First-principles data

With r2SCAN+rVV10, we obtain for the (10-14) surface of LuNb6Cl18 (R-3) (ending in Cl over Cl, Cl, Cl, Nb and Cl, from the bulk band edges) an electron affinity of 5.58 eV.